Calculated properties

When a vacancy on the N sublattice (V_N) in Sr₂OCN₂ [R3̄m] is calculated with DD-RSH-CAM (remark: further charges may be stable), the charge-state transition level (+/0) referenced to the VBM is 5.10 eV, the charge-state transition level (+/0) under the CBM is 1.29 eV, the charge-state transition level (0/-) referenced to the VBM is 5.67 eV, the charge-state transition level (0/-) under the CBM is 0.72 eV, the charge-state transition level (-/3-) referenced to the VBM is 6.17 eV and the charge-state transition level (-/3-) under the CBM is 0.22 eV.

When a N-for-S substitution (N_S) in Sc₂S₃ (scandium(III) sulfide) [C2/m] (Wyckoff 4i, at 0.26 0 0.76 in direct coordinates) is calculated with HSE06, the charge-state transition level (+/-) referenced to the VBM is 0.48 eV and the charge-state transition level (+/-) under the CBM is 1.44 eV.

We ran HSE06 on a vacancy on the S sublattice (V_S) in Ge₂P₂S₆ [Pc] (at (0.97, 0.23, 0.55), Wyckoff 2a) (remark: further charges may be stable) and found that its charge-state transition level (-/2-) referenced to the VBM is 2.47 eV and its charge-state transition level (-/2-) under the CBM is 0.42 eV.

When an O-for-Br substitution (O_Br) in ordered Cs₀.₄Rb₀.₆Br [C2/m] (Wyckoff 4i, at 0.21 0 0.3 in direct coordinates) is calculated with r2SCAN+rVV10 with HSE06 band edges, the charge-state transition level (2+/+) referenced to the VBM is 0.03 eV, the charge-state transition level (2+/+) under the CBM is 5.17 eV, the charge-state transition level (+/0) referenced to the VBM is 1.42 eV, the charge-state transition level (+/0) under the CBM is 3.78 eV, the charge-state transition level (0/-) referenced to the VBM is 3.25 eV and the charge-state transition level (0/-) under the CBM is 1.94 eV.

We ran r2SCAN with HSE06 band edges on a vacancy on the O sublattice (V_O) in TmLaO₃ [Pnma] (Wyckoff site 4c, atomic coordinates 0.45, 0.25, 0.62) (remark: further charges may be stable; 4f levels left out) and found that its charge-state transition level (2+/+) referenced to the VBM is 3.24 eV, its charge-state transition level (2+/+) under the CBM is 3.21 eV, its charge-state transition level (+/0) referenced to the VBM is 4.30 eV, its charge-state transition level (+/0) under the CBM is 2.15 eV, its charge-state transition level (0/-) referenced to the VBM is 5.55 eV and its charge-state transition level (0/-) under the CBM is 0.90 eV.

We ran HSE06 on an Y-for-Cd substitution (Y_Cd) in cubic cadmium selenide [F4̄3m] and found that its charge-state transition level (+/0) referenced to the VBM is 1.51 eV and its charge-state transition level (+/0) under the CBM is 0.01 eV.

When a Cu interstitial (Cuᵢ) in Mg₃Cs₄H₁₀ [Cmce] is calculated with r2SCAN with HSE06 band edges (remark: further charges may be stable), the charge-state transition level (3+/2+) referenced to the VBM is 0.69 eV, the charge-state transition level (3+/2+) under the CBM is 3.58 eV, the charge-state transition level (2+/+) referenced to the VBM is 1.15 eV, the charge-state transition level (2+/+) under the CBM is 3.12 eV, the charge-state transition level (+/0) referenced to the VBM is 3.14 eV and the charge-state transition level (+/0) under the CBM is 1.13 eV.

We ran HSE06 on H vacancy in CuC3NH4I [P-1] (site 2i at 0.27 0.42 0.03) and found that its charge-state transition level (0/-) referenced to the VBM is 1.55 eV and its charge-state transition level (0/-) under the CBM is 0.48 eV.

We ran HSE06 on O vacancy in Ba4SrSn5O15 [R-3m] (site 9e at 0.5 0 0) (remark: further charges may be stable; The perfect crystal gains by a distortion that a defect or a carrier set off in another calculation, so it is probably unstable at 0 K, and these numbers are for the undistorted form) and found that its charge-state transition level (2+/+) referenced to the VBM is 2.55 eV, its charge-state transition level (2+/+) under the CBM is 0.07 eV, its charge-state transition level (+/0) referenced to the VBM is 2.60 eV and its charge-state transition level (+/0) under the CBM is 0.02 eV.

We ran HSE06 on a Sr-on-Sm antisite (Sr_Sm) in SmSr₂SbO₆ [P2₁/c] (remark: 4f levels left out) and found that its charge-state transition level (+/0) referenced to the VBM is 0.65 eV, its charge-state transition level (+/0) under the CBM is 4.98 eV, its charge-state transition level (0/-) referenced to the VBM is 0.70 eV and its charge-state transition level (0/-) under the CBM is 4.93 eV.

We ran HSE06 on Nd on Zn's site in Zn3BeSe4 [P-43m] (remark: 4f levels left out) and found that its charge-state transition level (+/-) referenced to the VBM is 2.83 eV and its charge-state transition level (+/-) under the CBM is 0.16 eV.

When a Br-for-Te substitution (Br_Te) in InSiTe₃ [P3̄1m] is calculated with DD-RSH-CAM (remark: further charges may be stable), the charge-state transition level (+/0) referenced to the VBM is 1.03 eV and the charge-state transition level (+/0) under the CBM is 0.02 eV.